HSE06 ΔSCF on r2SCAN geometries predicts that the F–In complex (F_{O}–In_{Hf}) in monoclinic hafnium dioxide (charge 0, on the O site with 3 Hf at 2.04 to 2.14 Å, atom: Hf with 6 O at 2.05 to 2.19 Å and 1 F at 2.15 Å, 2.1 Å from the defect) (remark: such values missed their lab check, which had only other elements; the frozen core may make Hf's shifts 10 to 20% too large) has a ΔBE(Hf 4f) vs. defect-free bulk of 0.34 eV.
r2SCAN ΔSCF on HSE06 geometries predicts that a Hf atom (bonded to 6 O at 2.02 to 2.19 Å; 6.1 Å into the amorphous HfO2 from the interface) in a stack of HfO2 on Ga-terminated GaAs(001) (remark: atoms' shifts narrowly missed their lab check; one small model of the interface; the frozen core made Hf's shifts 21% too large in test molecules) has a ΔEB(Hf 4f) referenced to the average line position inside the a-HfO₂ layer of -0.04 eV.
r2SCAN ΔSCF on HSE06 geometries predicts that a Hf atom (bonded to 6 O at 1.94 to 2.20 Å; 2.8 Å from the defect's centre; 3.1 Å into the amorphous HfO2 from the SiO2/HfO2 interface nearest the channel's lower face) at interstitial H (charge +1; 1.0 Å into the amorphous HfO2 from the SiO2/HfO2 interface nearest the channel's lower face) in a stack of HfO₂/SiO₂ gate stack on Si(110) (remark: atoms' shifts narrowly missed their lab check; one small model of the interface; a final state kept from drawing electrons into an empty level; the frozen core made Hf's shifts 21% too large in test molecules) has a Hf 4f core-electron binding energy shift (ΔCEBE), zeroed at the interior average of the amorphous HfO₂ film without the defect of 0.57 eV.
HSE06 ΔSCF predicts that a Hf atom (bonded to 7 O at 1.91 to 2.29 Å; 1.7 Å into the amorphous HfO2 from the interface) in a stack of HfO₂ on (001) germanium (remark: atoms' shifts narrowly missed their lab check; one small model of the interface; the frozen core made Hf's shifts 21% too large in test molecules) has a ΔEB(Hf 4f) referenced to the average line position inside the a-HfO₂ layer of -0.47 eV.
r2SCAN ΔSCF predicts that a Hf atom (bonded to 7 O at 2.05 to 2.40 Å; 2.5 Å from the defect's centre; 3.5 Å into the amorphous HfO2 from the electrode's outer plane) at an O vacancy (2.1 Å into the amorphous HfO2 from the electrode's outer plane) in a stack of amorphous HfO₂ layer between (001)-oriented TiN electrodes with an additional 5.2 oxygen atoms per square nanometre (remark: atoms' shifts narrowly missed their lab check; one small model of the interface; the stack has a lower, rebuilt form; a final state screened by an electron from the metal, up to 1 eV under the poorly screened one; the shift's zero is unsure by a few tenths of an eV; the frozen core made Hf's shifts 21% too large in test molecules) has an EB(Hf 4f) − ⟨EB⟩(Hf 4f in defect-free amorphous HfO₂, 3–5.5 Å from the metal) of 0.50 eV.
PBEsol ΔSCF on HSE06 geometries predicts that a Hf atom (bonded to 6 O at 2.00 to 2.23 Å; 0.1 Å into the amorphous HfO2 from the interface) in a stack of all-amorphous HfO₂-on-In₃GaZn₂O₈ stack (remark: atoms' shifts narrowly missed their lab check; one small model of the interface; the frozen core made Hf's shifts 21% too large in test molecules) has a ΔEB(Hf 4f) referenced to the average line position inside the a-HfO₂ layer of -0.17 eV, a Hf 4f binding energy shift without final-state screening, measured from the average line inside the amorphous HfO₂ of -0.15 eV and a Hf 4f final-state shift vs. the mean BE inside the a-HfO₂ layer of -0.02 eV.
PBEsol ΔSCF on HSE06 geometries predicts that a Hf atom (bonded to 5 O at 1.97 to 2.17 Å; 2.3 Å from the defect's centre; 1.2 Å into the monoclinic HfO2 from the interface) at an O vacancy (charge +2; 0.5 Å into the monoclinic HfO2 from the interface) in a stack of (001)-oriented monoclinic HfO₂ on amorphous SiO₂ (remark: atoms' shifts narrowly missed their lab check; one small model of the interface; atoms move off their sites; the frozen core made Hf's shifts 21% too large in test molecules) has a Hf 4f core-level shift (CLS) referenced to the mean binding energy within the m-HfO₂ in the absence of the defect of 1.18 eV, an initial-state component of the Hf 4f CLS vs. the mean line in the interior of pristine m-HfO₂ of 1.06 eV and a final-state contribution to the Hf 4f core-level shift relative to the average line inside defect-free monoclinic HfO₂ of 0.12 eV.
r2SCAN ΔSCF on HSE06 geometries predicts that a Hf atom (bonded to 6 O at 1.98 to 2.27 Å; 2.5 Å into the amorphous HfO2 from the interface) in a stack of all-amorphous HfO₂-on-InGaZnO₄ stack (remark: atoms' shifts narrowly missed their lab check; one small model of the interface; the frozen core made Hf's shifts 21% too large in test molecules) has a ΔEB(Hf 4f) referenced to the average line position inside the a-HfO₂ layer of 0.08 eV.
PBEsol ΔSCF on HSE06+D3(BJ) geometries predicts that a Hf atom (bonded to 6 O at 1.98 to 2.28 Å; 2.7 Å from the defect's centre; 2.3 Å into the amorphous HfO2 from the interface) at interstitial H (charge +1; 0.2 Å into the amorphous HfO2 from the interface) in a stack of amorphous HfO2 on monolayer MoS2 (remark: atoms' shifts narrowly missed their lab check; one small model of the interface; the frozen core made Hf's shifts 21% too large in test molecules) has a Hf 4f core-electron binding energy shift (ΔCEBE), zeroed at the interior average of the amorphous HfO₂ film without the defect of 0.36 eV, an initial-state component of the Hf 4f binding-energy shift, referenced to the average peak position inside the pristine a-HfO₂ of 0.36 eV and a core-hole relaxation contribution to the Hf 4f chemical shift vs. the defect-free a-HfO₂ interior average of 0.00 eV.
LAK ΔSCF on r2SCAN geometries predicts that a Hf atom (bonded to 5 O at 2.03 to 2.15 Å and 3 Ru at 3.05 to 3.57 Å; 2.8 Å into the amorphous HfO2 from the electrode's outer plane) in a stack of amorphous HfO2 between Ru(0001) electrodes (remark: atoms' shifts narrowly missed their lab check; one small model of the interface; the stack has a lower, rebuilt form; the shift's zero is unsure by a few tenths of an eV; the frozen core made Hf's shifts 21% too large in test molecules) has a ΔBE(Hf 4f) vs. the mean in amorphous HfO₂ at 3–5.5 Å from the metal of -0.35 eV.
PBEsol ΔSCF on r2SCAN geometries gives a Hf atom (bonded to 4 O at 1.97 to 2.12 Å and 2 Pt at 2.67 to 3.29 Å; 2.7 Å into the monoclinic HfO2(010) from the electrode's outer plane) in a stack of monoclinic HfO2(010) between Pt(111) electrodes (remark: atoms' shifts narrowly missed their lab check; one small model of the interface; the shift's zero is unsure by a few tenths of an eV; the frozen core made Hf's shifts 21% too large in test molecules) a core-level shift (CLS) of Hf 4f from its mean binding energy in (010)-oriented monoclinic HfO₂ between 3 and 5.5 Å from the metal of -0.22 eV, an initial-state term of the Hf 4f XPS chemical shift, measured from the mean peak position in monoclinic HfO₂(010) at a distance of 3 to 5.5 Å from the metal of 0.26 eV and a final-state relaxation contribution to the Hf 4f XPS chemical shift from the average peak position 3 to 5.5 Å away from the metal in monoclinic HfO₂(010) of -0.48 eV.
r2SCAN ΔSCF on HSE06+D3(BJ) geometries predicts that a Hf atom (bonded to 6 O at 1.96 to 2.17 Å; 5.2 Å into the amorphous HfO2 from the interface) in a stack of amorphous HfO₂ on single-layer WS₂ (remark: atoms' shifts narrowly missed their lab check; one small model of the interface; the frozen core made Hf's shifts 21% too large in test molecules) has a ΔEB(Hf 4f) referenced to the average line position inside the a-HfO₂ layer of -0.31 eV.